Calculated properties

Crystal, Symmetry, Theory, Result
ordered In0.75Ga0.25N, P-43m, DFT-r2SCAN, ω_max(Γ) of the simulation cell 611.5 cm^-1; mixing enthalpy with respect to F-43m GaN and F-43m InN 32.89 meV per atom
AuAlSe2, Pccm, HSE06+D3, ω_max(Γ) of the simulation cell 442.4 cm^-1
wurtzite BeS, P63mc, rVV10, ω_max(Γ) of the simulation cell 591.2 cm^-1
rock-salt PbSe, Fm-3m, DFT-r2SCAN, ω_max(Γ) of the simulation cell 149.4 cm^-1